Computed values

Within HSE03, HfZr3SiC2 (space group Cmcm) is found to have a density of states within about 0.4 eV of the Fermi energy of 0.373 states/eV per atom.
Within HSE, Cs2K2CdAsP (space group R-3m) (R-3m ordering, 100% unlike pairs) is found to have a ρ of 3.115 g/cc, an average nearest-neighbour interatomic distance of 3.091 Å, an a of 5.916 Å and a lattice parameter c of 59.36 Å.
Ga2Si2S5O (space group Cm) was studied in r²SCAN, where its ΔEf equals -0.8 eV atom⁻¹.
cadmium metagermanate (space group R-3c) was studied in r²SCAN+D3(BJ), where its computed smallest valence-to-conduction band gap at the same k-point equals 1.779 eV.
Ti2SnPtSe8 (space group P2/m) was studied in PET-MAD-S 1.6 (machine-learned potential) (remark: doubtful: it includes the strain energy of another functional's geometry), where its ΔEf equals -0.8 eV atom⁻¹.
Within r²SCAN+D3(BJ), C5H7Br2N5 (space group Pnma) is found to have an electron effective mass m* of 2.44 m_0.
Within r²SCAN, CsAlTe2 (space group Ama2) is found to have an electron effective mass m* of 0.68 m_0.
indium(III) oxide (space group C2/m) (pressurized to 15 GPa) was studied in r²SCAN, where its computed E_gap equals 1.7 eV. As measured, In2O3 (Ia-3) at ambient pressure has an optical gap of 3.7 eV.